r2SCAN+rVV10 gives a Cl atom (bonded to Ti of the surface) of reacted SiHCl3 (split into Cl2HSi (on O and Ti) and Cl (on Ti)) on bare, unpassivated (101) surface of the anatase polymorph of TiO2 (coverage 0.86 × 10¹⁴ cm⁻²) (remark: other products may be lower) a Cl(adsorbate)-Ti(surface) bond distance of 2.28 angstrom and a vertical distance above the highest heavy atom of the adsorbate-free surface of 1.6 angstrom.
r2SCAN+rVV10 predicts that the reaction N-Ta(NMe2)4* + H → N-Ta(NMe2)3(NMeCH2)* + H2 (hydrogen abstraction by a radical; following N-H* + Ta(NMe2)5 → N-Ta(NMe2)4* + HNMe2; the grafted Ta is bonded to one N of the surface) on θ-TaN(0001) with 1 ML NH on the bulk-continuation N sites (slab model with a 0.89 nm² lateral cell) has a Bader charge on the reacting C atom in the transition state of 0.34 e.
HSE06 at r2SCAN's lattice gives vanadium on the Si site paired with P on the Si site in 4H-silicon carbide (4H polytype, charge 0, C1 symmetry, local vibrational mode: the only one, mostly of atoms other than the defect's P, in a phonon gap) (remark: its lab check passed, but had no case like this) an ω_harm of 681 1/cm.
r2SCAN gives K on the Si site in orthorhombic ZrSi2 (zirconium disilicide) (#63) (most favorable crystallographically distinct site) (remark: not checked against measurements) a solution energy of K relative to bulk K and bulk Si of 4.08 eV.
DD-PBE0 on HSE06 geometries predicts that the Ni–S complex (Ni_{i}–S_{Si}) in diamond cubic silicon (charge +1, spin 1/2, about C1 symmetry, nucleus: Si with 4 Si at 2.35 to 2.37 Å, 4.79 Å from the atom with the most spin) has a Voronoi spin population of the atom of 0.022 electrons.
r2SCAN predicts that an O atom (bonded to 2 In and 2 Zn; 2.78 Å from the defect) at an O vacancy holding one H (charge -1; as H on metal; the missing O was bonded to 1 In and 3 Zn; nearest metals Zn at 1.3 Å, In at 2.0 Å, Zn at 2.1 Å, Zn at 2.3 Å and Zn at 3.1 Å) in a-InZnO (In:Zn = 1:3) (remark: such values missed their lab check; a learned potential made the glass; it may ionize in a larger cell; metals trap two of the electrons, and in HSE06 such forms are almost never as stable as charge +1) has a C_Q(¹⁷O) of 1.66 MHz and an electric field gradient asymmetry parameter of 0.75.
binary-encounter-Bethe (BEB) theory on G0W0 levels//ωB97X-D3(BJ) gives gaseous Ir(SiH3)(CO) (name: carbonyl(silyl)iridium) (remark: not checked against measurements) a k_iz (Maxwellian, T_e = 2 eV) of 8.9e-16 m³/s, a k_iz (Maxwellian, T_e = 3 eV) of 5.6e-15 m³/s, a k_iz (Maxwellian, T_e = 5 eV) of 2.9e-14 m³/s and a k_iz (Maxwellian, T_e = 10 eV) of 1.3e-13 m³/s.
PBEsol (partly with r2SCAN force constants) + T-matrix and Boltzmann transport gives S on the O site in β-gallium oxide (#12) (threefold-coordinated O site with two octahedral Ga neighbors, charge state +2, S relaxed off-site, no free-carrier scattering, 1×10²⁰ defects/cm³) (remark: the same calculation in r2SCAN missed its lab check on dopants that give free carriers; the defect's scattering is probably a little low; the longest shear waves are probably too slow) an average inverse phonon lifetime due to defects at 1 THz of 0.98 ns⁻¹.
optB88-vdW//rev-vdW-DF2 gives CH3OH(ad) on a Rh(211) slab preloaded with 1.7 acac ligands per nm² (1.78 nm² cell, acac: acetylacetonate) (remark: the same calculation in rev-vdW-DF2 missed its lab check on clean surfaces; the clean surface's cell may differ in width) a ΔΔE_ads vs. clean surface (positive = weaker binding) of -0.26 eV.
harmonic transition-state theory on optB88-vdW//rev-vdW-DF2 predicts that (CH3)3CNH2* → (CH3)3CNH* + H* on Mo(110) precovered with 1.7 C6H6/nm² (slab area 1.75 × 10⁻¹⁴ cm² per cell) (remark: the same calculation in rev-vdW-DF2 missed its lab check on clean surfaces' barriers; any barrier to entering the layer is left out; may be too fast, as any rise to the separated fragments isn't counted) has a log10 of the unblocked reaction probability per gas-surface encounter at 300 °C (no blocking by the layer) of -0.1.
r2SCAN+rVV10 gives H-terminated Ge(100)-(2×1), one H per dimer atom, after substituting Br for 1.6 H per nm² (periodic surface cell, 1.28 nm² in area) (remark: this method missed its lab check on level shifts) a vacuum-level shift ΔE_vac from the unmodified surface, with the slab-interior potential as reference of 0.56 eV.
r2SCAN on r2SCAN+rVV10 geometries gives a surface Cu atom (bonded to 9 Cu, and to Al of the adsorbate; level with the adsorbate-free surface's top heavy atom; one of 2 alike) beside the adsorbed product of the step AlMe2(OiPr) → AlMe(OiPr)* + Me* on clean Cu(111) (coverage 1.14 × 10¹⁴ cm⁻²) (remark: the product may have lower forms) a Bader atomic charge q(Cu) in the electronic ground state of -0.35 e, a Q_Bader of Cu (final state, incl. core-hole charge) of 0.16 e and an initial-state ΔBE(Cu 2p3/2) range across like atoms (max − min) of 0.05 eV.
HSE06 on r2SCAN geometries gives an O atom (bonded to 4 In at 2.08 to 2.21 Å) in amorphous mixed oxide of indium, gallium and zinc in the atomic proportions 4:1:1 (sample 7, generated by quenching, no defect introduced) (remark: such values missed their lab check; a learned potential made the glass) a C_Q(¹⁷O) of -2.10 MHz.
G0W0@ωB97X-D3(BJ)//ωB97X-D3(BJ) gives gaseous Zr(CH2Ph)Cl3 (name: (benzyl)trichlorozirconium) (remark: not checked against measurements) a binding energy of occupied level 25 counted down from the HOMO, degenerate levels counted once of 24.6 eV, a binding energy of occupied level 26 counted down from the HOMO, degenerate levels counted once of 24.6 eV, a binding energy of occupied level 27 counted down from the HOMO, degenerate levels counted once of 27.2 eV and a binding energy of occupied level 28 counted down from the HOMO, degenerate levels counted once of 37.8 eV.
r2SCAN+rVV10 predicts that a surface O atom (bonded to H and Hf, and to Ta of the adsorbate; 0.1 Å above the adsorbate-free surface's top heavy atom) beside the adsorbed product of the step O-H* + Ta(NMe2)5 → O-Ta(NMe2)4* + HNMe2 on hydroxylated monoclinic HfO2(-111), with 2.3 terminal OH and 2.3 bridging OH per nm² (coverage 0.76 per nm²) (remark: the product may have lower forms) has a r(O-H) of 0.96 angstrom, a r(O-Hf) of 2.16 angstrom and an O–Ta(ads) bond length of 2.21 angstrom.
CCSD(T)//ωB97X-D3(BJ) gives the gas-phase dissociative ionization e⁻ + SnMe(OMe)2 → SnMe(OMe)⁺ + OCH3 + 2 e⁻ (remark: not checked against measurements) a thermochemical threshold at 0 K of 10.00 eV.
rev-vdW-DF2 with HSE06 band edges gives Ir on the Mg site in orthorhombic MgZnO2 (#26) (ordered structure, atoms exchanged with the bulk elements) (remark: not checked against measurements) a formation energy with the Fermi level at midgap of 7.57 eV and an equilibrium charge state for a mid-gap Fermi level of 1 e.
r2SCAN with HSE06 band edges gives Sr on the Ga site in cubic GaAl3P4 (#215) (ordered alloy, under the most favorable growth conditions for the defect, Δμ_Sr = -2.39 eV and Δμ_Ga = -0.81 eV relative to the elemental phases) (remark: not converged with the cell's size; not checked against measurements) an E_f(q = +1, E_F = E_VBM) of 3.10 eV, an E_f(q = 0, E_F = E_VBM) of 3.29 eV, an E_f(q = -1, E_F = E_VBM) of 4.04 eV and a formation energy with the Fermi level at midgap of 2.89 eV.
PBEsol on HSE06 geometries predicts that the Zn–Si complex (Zn_{Al}–Si_{Al}) in α-alumina (charge -1, spin 1/2, about C1 symmetry, nucleus: Si with 3 O at 1.68 to 1.74 Å, part of the defect and with the most spin) (remark: this charge is never the stable one; the isotropic part lacks core polarization) has a ²⁹Si Fermi contact term of -2272 MHz and an anisotropic ²⁹Si hyperfine constant b (A∥ = a + 2b) of -37.3 MHz.
r2SCAN predicts that an O atom (bonded to 3 Ga; 3.05 Å from the defect) at an O vacancy with one H 2.6 Å away (charge -1; as H on metal; the missing O was bonded to 2 In and 1 Ga; the metals nearest to the vacant site are Ga at 1.6 Å, In at 1.9 Å, In at 2.0 Å, Ga at 3.6 Å and In at 3.7 Å) in a-InGaO (In:Ga = 1:1) (remark: not checked against measurements; a learned potential made the glass; metals trap two of the electrons, and in HSE06 such forms are almost never as stable as charge +1; without the cell's charged background, about 0.2 eV higher per unit of positive charge; with the core hole its sign may differ) has an O 1s BE shift (initial state only) vs. mean O BE of the defect-free film of -0.09 eV and a change in the atom's initial-state O 1s binding energy on introducing the defect of -0.24 eV.
r2SCAN gives the vacancy–N complex (V_{S}–N_{S}) in 2H-tungsten disulfide (2H polytype, at the measured lattice, charge -1, C1 symmetry, local vibrational mode: the 4th highest of 4, mostly of atoms other than the defect's N, in a phonon gap) a fractional contribution to the mode kinetic energy from a W neighbour 2.02 Å away from the N of the defect of 0.34, a fractional contribution to the mode kinetic energy from a W neighbour 1.99 Å away from the N of the defect of 0.28 and a fractional contribution to the mode kinetic energy from a W neighbour 2.05 Å away from the N of the defect of 0.22.
DD-RSH-CAM gives an interstitial Li atom in alpha-bismuth telluride (remark: a lower state may be missing; this method missed its lab check) a highest thermodynamically stable charge state of 1 e and a lowest stable charge state of 0.00 e.
RPBE + harmonic transition-state theory on rescaled r2SCAN geometries and vibrations gives H interstitial migration in tetragonal Nb4N3 (#139) (over-barrier hopping only, D_min direction [001]) (remark: not checked against measurements; a lower path may have been missed) a log10 diffusivity (m²/s, T = 100 °C) of -50.7, a log10 diffusivity (m²/s, T = 400 °C) of -30.3, a log10 diffusivity (m²/s, T = 800 °C) of -20.9, an apparent activation energy of the diffusion coefficient at 400 °C of 3.38 eV and a log10 D_0 (D_0 in m²/s, T = 400 °C) of -4.9.
r2SCAN ΔSCF on HSE06 geometries predicts that an O atom (bonded to 4 Hf at 2.11 to 2.32 Å; 2.5 Å from the defect's centre; 2.5 Å into the monoclinic HfO2 from the interface) at an O vacancy (charge 0; 3.5 Å into the monoclinic HfO2 from the interface) in a stack of HfO2 (monoclinic, (001) orientation) on SiO2 (amorphous) (remark: atoms' shifts narrowly missed their lab check; one small model of the interface) has an O 1s XPS peak shift on the binding-energy scale, measured from the mean position inside the defect-free monoclinic-phase HfO2 of 0.62 eV.
PBEsol gives the band of the Si-O stretch of O bonded to Hf and Si (mixed with the Hf-O stretch of O bonded to Hf and Si; motion of the slab's own bonds; one mode per cell) at the reacting site before the step O-H* + O-HfBr3* → (O)2HfBr2* + HBr (earlier: HfBr4 binds at O-H and loses Br as HBr) on amorphous SiO2 with a surface OH density of 4.1 nm⁻² (computational cell 1.5 nm² in area) (remark: not checked against measurements; one small patch, and a learned potential made the glass; rough, from few k-points) a sum of the two in-plane components of the infrared intensity per cell of 470 km/mol.
HSE06 on r2SCAN geometries predicts that a Ga atom (bonded to 6 O at 1.89 to 2.11 Å) in amorphous Ga-Zn oxide (Ga:Zn = 5:1) (defect-free, quenched sample 5) (remark: such values missed their lab check; a learned potential made the glass) has a ⁷¹Ga quadrupole coupling constant (C_Q) of 18.0 MHz.
ωB97M-V/SMD//B3LYP-D4 predicts that the aqueous oxidation of the Ge-H bond of GeH3-H by peracetic acid with HF (3 extra explicit H2O, preassociated etchant at 1 mol/L, concerted oxidation) (remark: this method missed its lab check; the change with temperature is unreliable; B3LYP-D4 and ωB97M-V disagree, so the saddle may be misplaced; probably too high, as this functional overestimates saddles with a long O-O bond; ωB97M-V's barriers for Ge and SiGe are far above those from measured etch rates) has a maximum Gibbs energy rise from the reactants or any minimum to a later transition state at 80 °C of 143.9 kJ mol⁻¹ and a log10 of the Eyring rate constant per bond (s⁻¹) at 80 °C and 1 M preassociated etchant of -8.4.
LAK ΔSCF on r2SCAN geometries predicts that a Zn atom (neighbours O at 1.90, 1.98, 1.99 and 2.04 Å; nearest metal Zn at 2.82 Å; 2.39 Å from the defect) at an O vacancy (charge +2; the missing O was bonded to 2 In and 1 Zn; nearest metals Zn at 2.4 Å, Zn at 2.6 Å, In at 2.7 Å, In at 3.0 Å and In at 3.1 Å) in amorphous mixed oxide of indium, gallium and zinc in the atomic proportions 2:1:3 (remark: not checked against measurements; a learned potential made the glass; without the cell's charged background, about 0.2 eV higher per unit of positive charge) has an E_B(Zn 2p) − ⟨E_B(Zn 2p, defect-free film)⟩ of 0.69 eV.
LDA predicts that perovskite CaTiO3 with 4 Pb for Ca in 8 formula units (one quasi-random cell, stress-free, space group P42mc, pseudocubic axes a ≤ b ≤ c) (remark: not checked against measurements; functionals give different forms of the perovskite cell; one mode may be slightly unstable) has an a-axis lattice constant of 3.804 angstrom, a unit-cell dimension b of 3.804 angstrom, a lattice constant c of 3.984 angstrom and a unit-cell volume per formula unit (V/Z) of 57.64 Å³.
LAK on r2SCAN geometries gives an O atom (bonded to 3 In and 1 Zn; 3.49 Å from the defect) at an O vacancy holding one H (charge -1; as H on metal; the missing O was bonded to 1 In and 2 Ga; nearest metals Ga at 1.7 Å, Ga at 1.8 Å, In at 2.4 Å, Zn at 2.8 Å and Zn at 3.2 Å) in amorphous InGaZnO4 (a-InGaZnO4) (remark: such values missed their lab check; a learned potential made the glass; metals trap two of the electrons, and in HSE06 such forms are almost never as stable as charge +1) a C_Q(¹⁷O) of -2.08 MHz.
DD-PBE0 predicts that hydrogen interstitial (H_i) in a-In-Sn-Zn-O with In:Sn:Zn = 4:1:1 (S3 (150-atom structural model)) (remark: a learned potential made the glass; not checked against measurements) has an E_CBM − ε(+1/-1) for the lowest-energy site at each q (hydride only at q = -1) of -1.12 eV and an energy separation E_C − E_T for the +1/-1 transition between the lowest-energy sites of the two charge states of -0.82 eV.
r2SCAN gives the O–Hf complex (O_{i}–Hf_{Y}) in bixbyite yttrium oxide (charge +1, C1 symmetry, atom: the defect's O, with 1 O, 1 Hf and 2 Y as neighbours) a largest eigenvalue of the on-site force-constant matrix (all other atoms held fixed) of 27.8 eV/Å², a middle eigenvalue of the on-site force-constant matrix with all other atoms held fixed of 13.4 eV/Å² and an on-site force constant along the softest direction (all other atoms fixed) of 4.99 eV/Å².